Computed values

r²SCAN+U predicts that NiSnO$_3$ in #161 has an average volume per atom of 11.0 Å³ per atom.
r²SCAN+U+rVV10 gives Fe$_2$Cl$_3$F in #12 an average volume per atom of 21.4 Å³ per atom.
r2SCAN gives α-Nb$_2$C in #62 an average volume per atom of 14.1 Å³ per atom.
r2SCAN gives a randomly mixed alloy of Cu$_2$Zn$_{0.5}$Fe$_{0.5}$GeS$_4$ in #121 an average volume per atom of 18.4 Å³ per atom.
r2SCAN gives a random alloy of Ga0.9In0.1TaO4 in P2/c an average volume per atom of 10.8 Å³ per atom.
r2SCAN gives Sn$_4$O(PO$_4$)$_2$ in #14 an average volume per atom of 16.3 Å³ per atom.
r²SCAN+U gives a randomly mixed alloy of CaV$_{0.125}$Sn$_{0.875}$O$_3$ in #62 an average volume per atom of 12.2 Å³ per atom.
r2SCAN gives a randomly mixed alloy of Zr$_3$Si$_{0.5}$As$_{0.5}$ in #86 an average volume per atom of 20.7 Å³ per atom.